| formula | symmetry | system | method | maximum distance from O to its first-shell neighbors [Å] | ε⊥ (normal to the (001) plane) [%] |
|---|---|---|---|---|---|
| Sn₂GeSiO₈ | No. 35 | -1% equibiaxial strain in (001) | PBE | 2.076 | 0.621 |